DFT results

PET-OMAD-S (machine-learned potential) run on Tl9ScLa2 in P-3m1, trigonal (remark: without LO-TO splitting) finished: ω_max(Γ) = 142 1/cm
PET-OMat-S (machine-learned potential) run on Au3RbAsI in P3m1, trigonal (remark: without LO-TO splitting) finished: ω_max(Γ) = 237 1/cm
BLYP run on TiZrPb2O6 in Pmm2, orthorhombic (remark: doubtful: it relaxed to a cell whose proportions differ from the given one's by over 8%; without LO-TO splitting) finished: ω_max(Γ) = 750 1/cm
SevenNet-0 (machine-learned potential) run on SnGeSi6 in P-42m, tetragonal, at 0.5 gigapascals (remark: without LO-TO splitting) finished: ω_max(Γ) = 404 1/cm
MACE-MPA-0 (machine-learned potential) run on LiLaAu4Ge4 in P4mm (remark: without LO-TO splitting) finished: ω_max(Γ) = 205 1/cm
PET-MAD-S 1.6 (machine-learned potential) run on Ti3HfCP3 in R3m (remark: without LO-TO splitting) finished: ω_max(Γ) = 496 1/cm
DFT-LDA run on Si2N2O in Cmc21, -1% uniaxial strain along [100] (remark: without LO-TO splitting) finished: ω_max(Γ) = 1091 1/cm
GGA-PBE run on L10 NiZn in P4/mmm, +1% uniaxial strain along [110] (remark: without LO-TO splitting) finished: ω_max(Γ) = 247 1/cm